We ran SOGGA11 on intermetallic Co5NiPt3 (P31m, No. 157) and found that its electronic density of states near the Fermi level (within about 0.4 eV) is 1.173 states/eV per atom, its spin polarization near the Fermi level is -62.98 %, its maximum site-projected spin moment is 1.824 μ_B and its mixing energy relative to Ni2Pt and Co2Pt in the P-3m1 structure is -2.069 meV/atom.
We ran optPBE-vdW on the barium strontium nickel silicide BaSr3Ni4Si4 (I4mm, No. 107) (+1.5% equibiaxial strain in (100)) and found that its electronic density of states near the Fermi level (within about 0.4 eV) is 0.713 states/eV per atom, its ΔE vs. the undeformed cell is 1.952 meV/atom and its average in-plane stress (tensile positive) is 0.852 GPa.
When Zr2ScPt3Pd3In3 (Imm2) is calculated with DFT-r2SCAN, the electronic density of states near the Fermi level (within about 0.4 eV) is 0.517 states/eV per atom and the maximum phonon frequency at Γ (simulation cell) is 214.8 1/cm.
We ran mBEEF on the molybdenum vanadium carbide MoVC (I-42d, No. 122) and found that its electronic density of states near the Fermi level (within about 0.4 eV) is 0.699 states/eV per atom.
We ran optB88-vdW on intermetallic ZrCuAl (Imma, No. 74) (remark: doubtful: a missing or small moment may come from starting with too little spin, or none) and found that its electronic density of states near the Fermi level (within about 0.4 eV) is 0.966 states/eV per atom and its maximum site-projected spin moment is 0.000 μ_B.
When intermetallic MgHfCuZn (Imm2, No. 44) is calculated with rev-vdW-DF2 (remark: doubtful: the cell isn't fully relaxed), the electronic density of states near the Fermi level (within about 0.4 eV) is 0.367 states/eV per atom.
When the zirconium titanium tantalum silicide ZrTi3Ta4Si4 (I4mm, No. 107) is calculated with DFT-PBEsol, the electronic density of states near the Fermi level (within about 0.4 eV) is 0.532 states/eV per atom, the maximum phonon frequency at Γ (simulation cell) is 406.2 1/cm and the mixing energy relative to ZrTaSi and TiTaSi in the P4/nmm structure is 13.03 meV/atom.
When CaGeIn4Se8 (R3m, No. 160) is calculated with r2SCAN+D3(BJ), the electronic density of states near the Fermi level (within about 0.4 eV) is 0.132 states/eV per atom.
We ran rSCAN on NbSe3S8 (C2) and found that its electronic density of states near the Fermi level (within about 0.4 eV) is 0.450 states/eV per atom.
When W2TiMoTe8 (P-6m2) is calculated with optB88-vdW, the electronic density of states near the Fermi level (within about 0.4 eV) is 0.272 states/eV per atom.
We ran optB88-vdW on Fe4AsP (Imma) (remark: not the ground state) and found that its electronic density of states near the Fermi level (within about 0.4 eV) is 0.948 states/eV per atom, its spin polarization near the Fermi level is -51.19 % and its maximum site-projected spin moment is 2.494 μ_B.
We ran DFT-r2SCAN on intermetallic TiNbVBi (I4/mmm, No. 139) and found that its electronic density of states near the Fermi level (within about 0.4 eV) is 0.757 states/eV per atom, its maximum phonon frequency at Γ (simulation cell) is 254.9 1/cm and its mixing energy relative to Ti2VBi and Nb2VBi in the P4/mmm structure is -3.728 meV/atom.
When intermetallic IrPb (P63/mmc, No. 194) is calculated with WC, the electronic density of states near the Fermi level (within about 0.4 eV) is 0.604 states/eV per atom.
When MnP-type NiSi (Pnma) is calculated with optB88-vdW, the electronic density of states near the Fermi level (within about 0.4 eV) is 0.280 states/eV per atom.
When Be4TeO3 (P-43m, No. 215) is calculated with DFT-PBEsol, the electronic density of states near the Fermi level (within about 0.4 eV) is 0.182 states/eV per atom.
When Ga3Hg3S3Te2Se (P31m, No. 157) is calculated with DFT-r2SCAN, the electronic density of states near the Fermi level (within about 0.4 eV) is 0.210 states/eV per atom.